Formula, Method, Remark, E_diss at 0 K [eV]
"anion dissociation (AsOCl₃⁻ → AsOCl₂ + Cl⁻, gas phase)", ωB97M-V//ωB97X-D3(BJ), not checked against measurements, 2.06
the gas-phase dissociation ScCl2(SH)⁺ → ScCl2⁺ + SH, ωB97M-V//ωB97X-D3(BJ), not checked against measurements, 1.42